## bare Mo(110), inhibitor layer of butylphosphonic acid (bound by BuPO3H2 → PC4H10O3* + ½ H2), 1.54 nm² cell
RPBE//r2SCAN+rVV10 results
remark: r2SCAN+rVV10 missed its lab check on layers' densities and losses
reaction energy per added molecule (from 3.9 to 4.6 per nm²): -0.25 eV
reaction energy per added molecule (from 4.6 to 5.2 per nm²): 1.25 eV
reaction energy per added molecule (from 5.2 to 5.9 per nm²): 3.20 eV